DFT results

Q: What does HSE06 give for Ta<sub>Zr</sub> (15-fold site) in Zr<sub>5</sub>Ge<sub>3</sub> in P6<sub>3</sub>/mcm, no. 193 (1 in 20)?
A: The ΔE<sub>sub</sub> is 1.4 eV.

Task: estimate the SevenNet-0 (machine-learned potential) result for S<sub>As</sub> (site 3 of 8) in ordered In<sub>0.625</sub>Al<sub>0.375</sub>As in R3m, no. 160 (1 in 24).
Answer: ΔE<sub>sub</sub> -0.2 eV

Q: What does r2SCAN give for a neutral Se interstitial in Y4ZnSe3 in Pm-3m (32-atom cell)?
A: The largest host-atom relaxation distance is 2.324 angstrom.

Q: What does HISS give for the (100) surface of Ni5Ge in C2/m (11.0 Å film) (remark: doubtful: the run may have ended in a false, metastable or unconverged electronic or spin state)?
A: The net magnetic moment μ is 0.6 μ_B/atom.

Task: estimate the HLE17 result for neutral Se<sub>Cd</sub> (site 5 of 6) in ordered CdSe<sub>0.875</sub>Te<sub>0.125</sub> in Pm, no. 6 (32-atom cell).
Answer: calculated largest spacing between adjacent energy levels near the Fermi level 1.285 eV and calculated E<sub>gap</sub> (HOMO-LUMO) 1.285 eV

Task: estimate the LDA result for HfTaGe in Pnma, no. 62.
Answer: DOS near E<sub>F</sub> (about ±0.4 eV) 0.503 states/eV per atom

Task: estimate the LDA result for the (001) surface of Sc2N in I41/amd (7.1 Å film).
Answer: DOS near E<sub>F</sub> (about ±0.2 eV) 1.121 states/eV per atom

Task: estimate the PBEsol+SOC result for neutral V<sub>Sc</sub> (site 2 of 4) in YSc<sub>4</sub>AlN<sub>6</sub> in Pm, no. 6 (24-atom cell) (remark: doubtful: the moment doesn't fit the electron count, so bands are partly filled on this k-mesh).
Answer: total spin moment m<sub>s</sub> of the cell 0.665 μB, maximum local spin moment 0.127 μB and maximum magnitude of the site-projected orbital moment 0.001 μB